Computed values

Crystal  Symmetry  System  Theory  Remark  Result
clean (0001) surface of ruthenium  -  C atom (bonded to 3 H and C) of intact adsorbed HexSH, θ = 0.99 nm⁻²  PBEsol ΔSCF on r²SCAN+rVV10 geometries  its lab check passed, but had no case like this; at best metastable, as a reacted form is lower  C 1s XPS peak position on a Fermi-referenced binding-energy scale calibrated with one measured line 284.25 eV
pristine rutile TiO$_2$(110)  -  etch step PF3(g) → F (on 1 Ti) + PF2 (on 1 O and 1 Ti) (PF3 breaking its P-F bond), periodic surface cell, 1.15 nm² in area  transition-state theory on r²SCAN+rVV10  not checked against measurements; sensitive to the slab's thickness  log10 of the gas-surface reaction rate per open site in s⁻¹ at 1 Torr and 25 °C, gas phase as the initial state -3.9; log10 of the gas-surface reaction rate per open site in s⁻¹ at 1 Torr and 250 °C, gas phase as the initial state -1.7; log10 of the gas-surface reaction rate per open site in s⁻¹ at 1 Torr and 600 °C, gas phase as the initial state -0.4; log10(k/s⁻¹) from the adsorbed state at 25 °C -3.0; log10(k/s⁻¹) from the adsorbed state at 250 °C 3.6; log10(k/s⁻¹) from the adsorbed state at 600 °C 7.1
amorphous ternary oxide containing indium and gallium in a mole ratio of 1 to 1  -  Ga atom (neighbours O at 1.85, 1.86 and 1.87 Å; nearest metal In at 3.02 Å; 1.77 Å from the defect) with the most spin in its sphere at an O vacancy holding one H (charge 0; as H on metal; the missing O was bonded to 3 Ga; nearest metals Ga at 1.8 Å, In at 2.0 Å, Ga at 2.7 Å, Ga at 3.3 Å and Ga at 3.4 Å)  LAK on r²SCAN geometries  a learned potential made the glass; this form is never the stable one in HSE06  site-projected s spin magnetisation (PAW sphere) 0.080 electrons; spin-up minus spin-down p occupancy of the atom's PAW sphere 0.104 electrons; on-site d spin population (PAW sphere) 0.007 electrons
C$_2$H$_4$/Cu(111), clean surface  -  coverage 1.14 × 10¹⁴ cm⁻², molecular state  rev-vdW-DF2  -  shortest bond from adsorbate C to surface Cu 2.24 Å
one Pt atom on free-standing pristine graphene  -  at the transition state for passing through  r²SCAN+rVV10  -  distance from the sheet's mid-plane 0.77 Å; Bader partial charge of platinum 0.43 e; shortest Pt–C interatomic distance 1.91 Å; sheet deformation energy 14.46 eV
solution-phase Si-Si bond oxidation of Si(SiH$_3$)$_2$(OH)-SiH$_3$ (Si cluster model, oxidizer: Cl$_2$, solvent: water)  -  concerted oxidation with 3 additional explicit waters, etchant concentration 1 mol L⁻¹  PBE0-D3(BJ)/SMD//B3LYP-D4  this method missed its lab check  Gibbs free energy of association of the separated reactants into the reactant complex at 25 °C 14.2 kJ mol⁻¹; Gibbs energy of the transition state relative to the separated reactants (2 Si-Cl bonds form, Si-Si breaks and Cl-Cl breaks, 25 °C) 49.6 kJ/mol; free energy of the product complex with respect to the isolated reactants at 25 °C -368.8 kJ mol⁻¹
amorphous 2:1:1 indium-gallium-zinc oxide  -  O atom (bonded to 2 In and 2 Zn; 2.76 Å from the defect) at an O vacancy holding one H (charge -1; as H on metal; the missing O was bonded to 2 In and 2 Zn; nearest metals Zn at 1.5 Å, In at 2.1 Å, In at 2.2 Å, Zn at 2.4 Å and In at 3.4 Å)  LAK on r²SCAN geometries  such values missed their lab check; a learned potential made the glass; it may ionize in a larger cell; metals trap two of the electrons, and in HSE06 such forms are almost never as stable as charge +1  ¹⁷O quadrupole coupling constant (C_Q) -1.97 MHz
vapor-phase ligand metathesis of MoBr$_4$ with Si$_2$H$_6$ giving MoHBr$_3$ and SiH$_3$SiH$_2$Br  -  -  ωB97M-V//ωB97X-D3(BJ)  -  Eckart transmission coefficient for the highest-energy transition state at 100 °C 1; Eckart transmission coefficient for the highest-energy transition state at 200 °C 1; Eckart transmission coefficient for the highest-energy transition state at 300 °C 1; Eckart transmission coefficient for the highest-energy transition state at 400 °C 1
bare Al(111) following chlorine adsorption, 7.3 × 10¹⁴ cm⁻² Cl added  -  periodic surface cell, 0.83 nm² in area  r²SCAN+rVV10  a rebuilt layer, which a real surface needn't reach; this method missed its lab check on level shifts  surface work function 5.28 eV; Δφ vs. the unmodified surface 1.10 eV
interstitial B at the coincidence interface of Si-terminated CoSi2(111) with Si-terminated 3C-SiC(111)  -  one solute atom per 1.10 nm², matched at 9:13 surface cells, rotated by 13.9°, SiC strained by 1.5% and 1.5%  DFT (PBEsol)  the same calculation in r2SCAN missed its lab check; an idealized interface, with no sites tried inside the SiC; includes a transfer of charge that parted faces wouldn't have  change in Griffith work of interfacial separation per solute atom (Rice-Wang, negative if embrittling), solute on the SiC fracture surface -0.34 eV
host Hf-O bond close to the interface of an amorphous HfO$_2$ film on amorphous In$_2$O$_3$  -  2.0 Å into the amorphous HfO2 from interface 1, total charge 0, reaction: Hf-O + H2 → Hf-H + H-O  r2SCAN meta-GGA  one path at one site in one model; an end point may not be fully relaxed; the path dips below its end; the products have a lower arrangement; only H's modes are counted, with one too many at the saddle; not checked against measurements  ZPE correction to the forward barrier (H) 0.047 eV; ZPE(TS) − ZPE(initial state), D isotope 0.033 eV; ΔZPE of the reverse barrier with hydrogen -0.083 eV; zero-point shift of the backward barrier, ²H -0.059 eV; zero-point vibrational energy (ZPVE) correction to the energy of reaction, with H 0.130 eV; zero-point energy correction to the reaction energy, with deuterium 0.092 eV
Al$_3$Zr$_4$  P6/mmm  -  PBEsol + Boltzmann transport  the same calculation in r2SCAN missed its lab check  phonon-limited electron mean free path at 295 K along the a axis, calculated as ρλ divided by the phonon-limited resistivity 5.69 nm; electron mean free path λ along c at 295 K, from the ρλ product and the phonon-limited resistivity 6.96 nm; a-axis electron mean free path at 295 K (current-weighted average) 6.41 nm; current-weighted electron MFP along c at 295 K 7.50 nm
WSi$_2$  I4/mmm  C11b structure, [100] tension at a constant hydrostatic pressure of 8 GPa, other stress components relaxed, stress and strain relative to the hydrostatic state  r2SCAN meta-GGA  -  strain enthalpy at 1% tensile strain 1.8 meV atom⁻¹; strain enthalpy at 2.5% tensile strain 10.9 meV atom⁻¹; strain enthalpy at 5% tensile strain 41.5 meV atom⁻¹; strain enthalpy at 7.5% tensile strain 88.7 meV atom⁻¹; strain enthalpy at 10% tensile strain 150.0 meV atom⁻¹; strain enthalpy at 12.5% tensile strain 223.0 meV atom⁻¹
gaseous Mo(EtCp)(CO)  -  name: carbonyl(ethylcyclopentadienyl)molybdenum  ωB97X-D3(BJ)  -  minimum center–ligand bond length r(Mo–C) 1.932 Å; longest centre–ligand distance r$_{max}$(Mo–C) 2.340 Å; C-Mo-EtCp angle 120 degrees
3-layer stack of GaSe in AbbA CaaC AccA stacking  -  site order: bottom to top, uppercase = anion  rev-vdW-DF2 with spin-orbit coupling  not checked against measurements  VB maximum position w.r.t. the vacuum above the slab (at 0.11 of the Γ→K segment) -5.491 eV; layer 1 contribution to the VBM (layers counted from the bottom) 28 %; layer 2 contribution to the VBM (layers counted from the bottom) 48 %; layer 3 contribution to the VBM (layers counted from the bottom) 24 %; E$_{CBM}$ at Γ w.r.t. the vacuum above the top surface -4.351 eV; contribution of layer 1 from the bottom to the conduction band minimum 30 %
bare monoclinic-phase HfO$_2$ ($\bar{1}$11) substrate  -  Si atom (bonded to 4 Cl, and to O of the surface) of intact adsorbed SiCl4, θ = 0.76 nm⁻²  PBEsol ΔSCF on r²SCAN+rVV10 geometries  not checked against measurements; at best metastable, as a reacted form is lower  Si 2p3/2 XPS peak shift in binding energy, referenced to Si with 4 bonded Cl neighbours in SiCl$_4$ vapour -1.88 eV